First-principles data

Compound  Symmetry  Functional  Optimally tuned α<sub>SR</sub> [%]  Position variance ⟨r²⟩ − ⟨r⟩² of the tuning Wannier function [Å²]
triclinic Pb<sub>2</sub>B<sub>2</sub>O<sub>5</sub>  P1  an optimally tuned hybrid (PBE-based)  30.6  0.89